[r2SCAN+rVV10] C13H12O5 in P21: average partial charge on carbon by Bader partitioning = 0.38 e, average partial charge on hydrogen by Bader partitioning = 0.08 e, average partial charge on oxygen by Bader partitioning = -1.19 e
[DFT-r2SCAN] CaCu6Au6 in Immm: average partial charge on calcium by Bader partitioning = 1.46 e, average partial charge on copper by Bader partitioning = 0.21 e, average partial charge on gold by Bader partitioning = -0.45 e
[DFT-r2SCAN] Sr2PdAu3As4 in P-4m2: average partial charge on strontium by Bader partitioning = 1.47 e, average partial charge on palladium by Bader partitioning = -0.30 e, average partial charge on gold by Bader partitioning = -0.56 e, average partial charge on arsenic by Bader partitioning = -0.24 e
[r2SCAN+rVV10] TiSbSe3 in Pnma: average partial charge on titanium by Bader partitioning = 1.58 e, average partial charge on antimony by Bader partitioning = 0.99 e, average partial charge on selenium by Bader partitioning = -0.86 e
[DFT-r2SCAN] Li2AgPb in F-43m: average partial charge on lithium by Bader partitioning = 0.86 e, average partial charge on silver by Bader partitioning = -0.79 e, average partial charge on lead by Bader partitioning = -0.93 e
[r2SCAN+rVV10] La2GaTe in P4/mmm: average partial charge on lanthanum by Bader partitioning = 1.41 e, average partial charge on gallium by Bader partitioning = -1.41 e, average partial charge on tellurium by Bader partitioning = -1.41 e
[DFT-r2SCAN] LuNiSn4 in Cmmm: average partial charge on lutetium by Bader partitioning = 1.50 e, average partial charge on nickel by Bader partitioning = -0.43 e, average partial charge on tin by Bader partitioning = -0.27 e
[DFT-r2SCAN] Yb3Ni6Si2 in Im-3m: average partial charge on ytterbium by Bader partitioning = 1.27 e, average partial charge on nickel by Bader partitioning = -0.52 e, average partial charge on silicon by Bader partitioning = -0.29 e